Calculated properties

When a substrate-free Hf0.5Zr0.5O2 film with a thickness of 8 cation layers, cut parallel to the (011) plane of the polar Pca21 crystal (P ∥ c, alt. Hf/Zr planes, O swapped for NH on both sides, 3 per side per 37 Å²) is calculated with HSE06 on r²SCAN+rVV10 geometries (remark: not checked against measurements; includes the effect of the field from its faces' net charge; it may have no barrier to the lower form; rough, as the bare film leaves this phase; only metastable), the energy change from the bare film (per O replaced by NH, taking up NH3 and giving off H2O, negative if favorable) is 1.260 eV.
We ran LDA on r²SCAN+rVV10 geometries on a free-standing (001) film of 6 cation layers cut from polar orthorhombic (Pca21) ZrO2 (polar axis c, with 1 × (O added as a peroxide) on each face per 27 Å² cell, faces named by its polarization as cut) (remark: not checked against measurements; the film left that phase as it relaxed, and what it became depends on the search; rough, as the bare film leaves this phase) and found that its energy change from the bare film (per O added as a peroxide, taking up O2, negative if favorable) is -0.625 eV.
We ran one-shot HSE06 on r²SCAN+rVV10 orbitals and geometries on a free-standing (011) film of 8 cation layers cut from polar orthorhombic (Pca21) HfO2 (polar axis c, with 1 × (F⁻ added on the positive face and O replaced by F on the negative face) per 37 Å² cell) (remark: not checked against measurements; rough, as the bare film leaves this phase) and found that its energy change from the bare film (per pair of charges put on the faces, taking up HF and giving off H2O, negative if favorable) is -1.918 eV.